Computed values

Crystal, Space group, Theory, Capacity for Na of the first step of oxidation [mAh/g], Capacity for Na of the first step of reduction [mAh/g]
Rb3Na3Gd2Br12, P1, r2SCAN+rVV10, 50, 17